[DFT (r2SCAN)] RaInGeH (P3m1): modulus of elasticity in shear = 30.2 GPa, Young's modulus = 73 GPa
[DFT (r2SCAN)] NiAs₂O₆ (P3̄1m): modulus of elasticity in shear = 97 GPa, Young's modulus = 245 GPa
[DFT (r2SCAN)] Pd₆Al₂Ge (P6̄2m): modulus of elasticity in shear = 38.5 GPa, Young's modulus = 107 GPa
[r²SCAN+rVV10] Na₃Ni₁₁Co₃O₂₈ (P1): modulus of elasticity in shear = 39 GPa, Young's modulus = 98 GPa
[DFT (r2SCAN)] LaHf₂N₃ (P3̄m1), non-spin-polarized: modulus of elasticity in shear = 148 GPa, Young's modulus = 356 GPa
[r²SCAN+rVV10] uranium nitride chloride (R3̄m): modulus of elasticity in shear = 24.6 GPa, Young's modulus = 63.5 GPa
[DFT (r2SCAN)] disodium molybdate (I4̄2d): modulus of elasticity in shear = 6.8 GPa, Young's modulus = 19 GPa
[r²SCAN+rVV10] PdSi2O6 (C2/m): modulus of elasticity in shear = 27 GPa, Young's modulus = 70 GPa
[DFT (r2SCAN)] MgHfS₃ (Fddd): modulus of elasticity in shear = 35 GPa, Young's modulus = 86 GPa
[r²SCAN+rVV10] Ba₅PbP₂ (C2/c): modulus of elasticity in shear = 13 GPa, Young's modulus = 33 GPa
[DFT (r2SCAN)] ZrTiAg (I4mm): modulus of elasticity in shear = 46 GPa, Young's modulus = 122 GPa
[r²SCAN+rVV10] ThSbI (Pnma), non-spin-polarized: modulus of elasticity in shear = 13 GPa, Young's modulus = 35 GPa